Simulation summary

crystal; space group; case; functional; result
Zr₃SSe₅; P31m; -; HSE06+D3; "a-axis lattice constant 6.503 Å; length of lattice vector c 6.283 Å; density 5.055 g/cm^3; avg. NN distance rNN 2.625 Å; average layer-to-layer distance 6.283 Å"
Ca₅InGa₂; I4/mcm; substitutional Zn on the Ga site (ZnGa), 12.5% Zn doping; r²SCAN; "a-axis lattice constant 8.077 Å; length of lattice vector c 14.91 Å; avg. dopant–NN distance 2.452 Å; relative variation of the volume per atom -0.051 %"
stannite Cu₂CdSnSe₄; -; substitutional P on the Cu site (PCu), site fraction 1/10; r²SCAN; "a-axis lattice constant 5.864 Å; length of lattice vector c 11.59 Å; mean dopant-site bond length (CN = 4) 2.617 Å; relative variation of the volume per atom 1.359 %"
SrSnO₃; Imma; substitutional Rh on the Sn site (RhSn), 12.5% Rh doping; r²SCAN; "a-axis lattice constant 5.685 Å; lattice parameter b 8.044 Å; length of lattice vector c 5.744 Å; mean dopant-site bond length (CN = 6) 2.018 Å; relative variation of the volume per atom -0.988 %"